crystal & space group & case & method & remark & result & experiment \\
\hline
ordered inverse spinel TiZn$_{2}$O$_{4}$ & - & Pt incorporated on the Zn sublattice (PtZn) (6-fold site), 1 of 8 replaced & r²SCANh & - & calculated widest gap near the Fermi level 2.231 eV; calculated gap between filled and empty levels 2.231 eV & undoped TiZn2O4 (cubic inverse spinel, Fd-3m): optical gap = 3.56 eV (direct Tauc plot, phase assigned within multiphase powder, diffuse reflectance Tauc plot) \\
Ga$_{3}$Pd$_{2}$Ca$_{3}$Ge & P31m & - & MS-B86bl & - & density of states within about 0.4 eV of the Fermi level 0.385 states/eV per atom & - \\
RuNb$_{2}$Ta$_{2}$ & I4/mmm & Ti incorporated on the Ta sublattice (TiTa), 1 of 10 replaced & rev-vdW-DF2 & doubtful: it includes the strain energy of another functional's geometry & substitution energy -0.3 eV & - \\
(1 1 0) Zr$_{2}$Sc$_{2}$O$_{7}$ surface & C2/m & 15.8 Å thin film & r²SCAN & - & ionization energy 7.1 eV & - \\
TaCo2 & Fd-3m & Pd substituting for Ta, 1 in 8 & GGA-PBEsol & - & substitution energy 0.2 eV & - \\
Sn$_{3}$Au$_{5}$In$_{6}$Ag & P1 & neutral Sn-on-Au antisite defect (SnAu) (next to 1 Ag, 6 In and 1 Sn), 30-site supercell, all Δμ = 0 relative to the elemental phases & SevenNet-0 (machine-learned potential) & - & formation energy 0.7 eV & - \\
AgAu$_{8}$ & I4/mmm & - & GGA-PBEsol & - & volume 17 Å³/atom & - \\
Pd2Ni & - & (001) film, about 12 Å thick ({110} on the underlying cubic axes), with Rh for the outermost Pd & GGA-PBEsol & - & net magnetic moment 0.7 μB/atom & - \\
Ga$_{5}$InP$_{4}$As$_{2}$ & Pm & neutral missing Ga atom (VGa) (site 3 of 5), 24-site supercell, all Δμ = 0 relative to the elemental phases & TPSS & doubtful: it includes the strain energy of another functional's geometry & formation energy 2.6 eV & - \\
Ni$_{4}$LaSi$_{2}$ & I4/mcm & - & r²SCAN & - & formation energy -0.6 eV/atom & - \\
Cr$_{3}$TlSe$_{5}$ & P$\bar{1}$ & Mn incorporated on the Cr sublattice (MnCr) (site 3 of 4), 1 of 12 replaced & MACE-MPA-0 (machine-learned potential) & - & substitution energy 0.2 eV & - \\
Au$_{4}$PdY & R3m & Pt incorporated on the Pd sublattice (PtPd), Pt doping level: 25% & HLE17 & - & density of states within about 0.4 eV of the Fermi level 0.419 states/eV per atom & - \\